Simulation summary

Crystal & System & Functional & Remark & Result \\
\hline
TiCl$_{4}$ on an otherwise clean Pd(111) surface & adsorbed as the whole molecule, 0.95 per square nanometre & r2SCAN+rVV10 in VASP & this method missed its lab check & adsorption energy (negative if bound) -2.21 eV \\
SiO$_{2}$ (amorphous) & one CO molecule, guest in the most stable position of one cell, its centre 3.07 Å from the nearest atom of the empty glass, nearest guest–host pair C–O at 3.04 Å & rev-vdW-DF2 on r2SCAN+rVV10 geometries & not checked against measurements; a learned potential made the glass & solution energy (from the free gas, negative if bound) -0.25 eV \\
Sr-site-substituted SrTiO$_{3}$ in the perovskite structure (3 Ba per 4 f.u.) & lowest arrangement found, (110) film at +2% biaxial strain, space group Pm, pseudocubic axes a ≤ b, single domain at 0 K and fixed strain & DFT (LDA) & the same calculation in r2SCAN+rVV10 missed its lab check; for one orientation of the dopants; the cell is polar, so this may be a frozen ferroelectric's response; omits the quantum motion that keeps real SrTiO3 non-polar & mean static permittivity 70.7; static permittivity normal to the film 86.1; static permittivity along a 83.4; static permittivity along b 83.4; static permittivity along c 45.3 \\
TaH2Cp adsorbed on Si-terminated TaSi2(10-12) & - & rev-vdW-DF2 & the surface itself rearranges & shortest bond from adsorbate Ta to surface Si 2.52 Å; shortest bond from adsorbate Ta to surface Ta 2.93 Å; shortest bond from adsorbate H to surface Ta 1.88 Å; longest Ta-C bond length within the adsorbate 2.41 Å; longest C-C bond length within the adsorbate 1.43 Å; longest Ta-H bond length within the adsorbate 2.04 Å \\
Si at the Σ11 (113)[1$\bar{1}$0] STGB in fcc Cu & substitutional solute on the Cu site, 4.72 atoms nm⁻² & PBEsol + Landauer transport & the same calculation in r2SCAN missed its lab check on pure metals' clean boundaries; may not be converged & specific resistance added to the clean boundary's 0.18 fΩ m²; specific resistance 0.245 fΩ m²; mean electron reflection probability 21.8 %; Landauer conductance per area 0.8887 ×10¹⁵ S/m² \\
amorphous InGaZnO$_{4}$ with a low mass density of 5.53 g cm⁻³ & In atom (bonded to 5 O; 3.96 Å from the defect) at an O vacancy holding two H (charge +2; as one H on metal and a hydroxyl; the missing O was bonded to 2 In and 2 Zn; nearest metals In at 1.9 Å, In at 2.1 Å, Zn at 2.4 Å, Zn at 3.1 Å and Ga at 3.6 Å) & DFT-r2SCAN & such values missed their lab check, which had only other elements; a learned potential made the glass & quadrupole coupling C_Q of ¹¹⁵In 300 MHz; field-gradient asymmetry η 0.45 \\
reaction Mo(CH2CHCH2)Cp(CO)2* → MoCp(CO)2* + CH2CHCH2* on Mo(110) precovered with 11.4 H per nm² & 1.75 nm² of surface per periodic cell & r2SCAN+rVV10//rev-vdW-DF2 & the same calculation in rev-vdW-DF2 missed its lab check on clean surfaces' barriers; an adsorbed state may be short-lived; the path may rise further; only an estimate, as no saddle converged & activation barrier from the adsorbed reactant 0.30 eV \\
short-circuited Mo(110)/Pca2_1-Hf$_{0.5}$Zr$_{0.5}$O$_{2}$(001)/Mo(110) heterostructure & 8 cation monolayers, ordered alloy, bcc Mo epitaxially strained to the film, abrupt interfaces, single domain, cubic fluorite reference for P, modified top interface (outermost cations all Al, 1/2 O vacancies per outermost cation), P directed from the top electrode into the film & r2SCAN+rVV10 & not checked against measurements & out-of-plane zero-field polarization of the structure in the film's middle (counted from cubic fluorite) 42.1 μC/cm²; electric displacement field in the film's middle 38.9 μC/cm²; out-of-plane strain in the film's middle (relative to the bulk at the same in-plane lattice) 0.3 %; mean out-of-plane polar cation-anion offset in the bulk 0.29 Å \\
gas-phase ion-pair dissociation e⁻ + IrF$_{3}$Cl → IrF$_{3}$⁺ + Cl⁻ + e⁻ & - & ωB97M-V//ωB97X-D3(BJ) & not checked against measurements; includes a large, rough spin-orbit shift; a ground state's spin is unsure & thermochemical threshold energy at 0 K 10.03 eV \\
gaseous VOBr⁻ & quartet, anion of: bromooxovanadium & ωB97M-V//ωB97X-D3(BJ) & the doublet is spin-contaminated, so the true gap may differ much & electronic energy of the doublet relative to the quartet 0.41 eV \\
gaseous GaMe2(OH2) & name: aquadimethylgallium & ωB97M-V//ωB97X-D3(BJ) & - & change in the cation's energy on relaxing from the neutral's geometry -1.37 eV; change in the anion's energy on relaxing from the neutral's geometry (the anion is in loosely held pieces) -0.81 eV \\
α-Al$_{2}$O$_{3}$(0001) (hydroxylated, bridging OH: 15.3 nm⁻²) & loss peak (mostly the O-H stretch of OH bonded to two Al; the lower in wavenumber of 2 such) in the infrared difference spectrum (after less before, reacting groups only, field normal to the surface, 20 cm-1 line width) of the step O-H* + O-HfCl3* → (O)2HfCl2* + HCl (earlier: HfCl4 binds at O-H and loses Cl as HCl), cell covering 1.4 square nanometres & r2SCAN+rVV10 & not checked against measurements; the product may have lower forms & infrared intensity lost (per cell, as that of one line of the same height) 6.3 km/mol \\
aqueous reaction HF + [Si(OH)3(OAl(OH)3)]⁻ → SiF(OH)3 + [Al(OH)4]⁻ & 1 mol dm⁻³ in pure water, undissociated forms, no explicit solvent & LC-ωPBE-D3(BJ)/SMD//B3LYP-D4 & checked against only a few measurements; the continuum hydrates HF too weakly; continuum solvation is poor at so high a charge & Gibbs energy of reaction at 25 °C -8.1 kJ/mol \\
wurtzite ZnO in which Na replaces 4.17% of the cations and 2.08% of the O sites are left vacant for charge compensation & unstressed, disorder represented by a single Zn$_{46}$Na$_{2}$O$_{47}$ quasirandom cell & DFT (LDA) & the same calculation in r2SCAN+rVV10 missed its lab check & optical permittivity perpendicular to c 5.03; optical permittivity along c 5.04 \\
non-crystalline In–Ga–Zn oxide with [In]:[Ga]:[Zn] = 10:1:1 & O atom (bonded to 4 In at 2.21 to 2.23 Å), defect-free quenched configuration #4 & LAK on r2SCAN geometries & such values missed their lab check; a learned potential made the glass & quadrupole coupling C_Q of ¹⁷O 2.45 MHz \\
hydrogenated amorphous SiCN with 39 atomic percent hydrogen (simulated as Si$_{36}$N$_{22}$C$_{28}$H$_{54}$) & one CO2 molecule, solute at rest in its lowest-energy site in one amorphous cell, centred 2.51 Å from the nearest atom of the solute-free host, minimum solute–host separation r(O–H) = 2.20 Å & r2SCAN+rVV10 & the glass is a bond-switching model; for the intact gas, which may also react with the glass & harmonic wavenumber of the guest with the glass held still (highest mode) 2400 cm-1; harmonic wavenumber of the guest with the glass held still (2nd highest mode) 1350 cm-1; harmonic wavenumber of the guest with the glass held still (3rd highest mode) 620 cm-1; harmonic wavenumber of the guest with the glass held still (4th highest mode) 610 cm-1; harmonic wavenumber of the guest with the glass held still (5th highest mode) 120 cm-1; harmonic wavenumber of the guest with the glass held still (6th highest mode) 90 cm-1 \\